Computed values

| Formula | Symmetry | Case | Functional | Formation enthalpy [eV/atom] | expt. |
|---|---|---|---|---|---|
| NaAlTe2 | I4/mcm | - | r2SCAN+rVV10 | -0.81 | - |
| PaPt3Ge | P4/nmm | - | r2SCAN | -0.82 | - |
| NbCu2P2 | P-3m1 | - | r2SCAN | -0.39 | - |
| YPtSn | P-62m | - | r2SCAN | -1.18 | - |
| ThCuAsO | P4/nmm | - | r2SCAN+rVV10 | -2.14 | - |
| KYb3Si5 | Cmcm | - | r2SCAN+rVV10 | -0.52 | - |
| ScS | P63/mmc | - | r2SCAN | -2.06 | ScS (NaCl type, Fm-3m): formation enthalpy = -413 kJ/mol (298 K) |
| HfVCrGa4 | I-4m2 | - | r2SCAN | -0.32 | - |
| Li9Rh11Ga24 | C2/m | - | r2SCAN | -0.52 | - |
| Ba2NiSi3 | P-62m | - | r2SCAN | -0.49 | - |
| Gd3Sc3Pd2Ag | P-62m | - | PBE | -0.45 | - |
| LaFeSi | P4/nmm | no spin | PBE | -0.58 | - |
| Pb2CuI5 | P3m1 | - | r2SCAN+rVV10 | -0.56 | - |
| AcPt3Al2 | P6/mmm | - | PBE | -1.07 | - |
| ThAgAu2 | P63/mmc | - | r2SCAN | -0.56 | - |
| Ba2PdTl | Fm-3m | - | r2SCAN | -0.37 | - |
| La2GdLuO6 | P21/c | - | r2SCAN | -3.72 | - |
| TiPtSb | F-43m | - | r2SCAN+rVV10 | -0.72 | - |
| Cu3PS4 | P63mc | - | r2SCAN | -0.35 | - |
| LaPt | Pm-3m | - | r2SCAN | -1.14 | LaPt (Cmcm): formation enthalpy = -199 kJ/mol (298 K, high temperature calorimetry) |
| LaYNi4 | P4/nmm | - | r2SCAN | -0.26 | - |
| SrBeF4 | P21/c | - | r2SCAN | -3.92 | - |
| Hf5GaSn3 | P63/mcm | - | r2SCAN | -0.53 | - |
| LaErAl4 | R-3m | - | r2SCAN | -0.55 | - |